Q: What does r²SCAN+rVV10 with HSE06 band edges give for the tetragonal Ag2BaGeS4(100)/tetragonal BaO2(110) heterointerface?
A: The valence band step from the substrate to the film is -0.333 eV and the conduction band step from the substrate to the film is -2.56 eV.

Task: estimate the r²SCAN+rVV10 with HSE06 band edges result for I4/mmm CsAuCl3(100) on P42/nmc ZrO2(100), fit 4.
Answer: valence band step from the substrate to the film 0.837 eV and conduction band step from the substrate to the film -4.02 eV

Q: What does r²SCAN+rVV10 with HSE06 band edges give for the pyrochlore Ca2Ta2O7(100)/TiO2(112) [I41/amd] heterointerface, fit 2?
A: The valence band step from the substrate to the film is 1.98 eV and the conduction band step from the substrate to the film is 2.10 eV.

Q: What does r²SCAN+rVV10 with HSE06 band edges give for the cubic GaAs(110)/hexagonal Si3N4(10-10) heterointerface?
A: The valence band step from the substrate to the film is 1.04 eV and the conduction band step from the substrate to the film is -3.45 eV.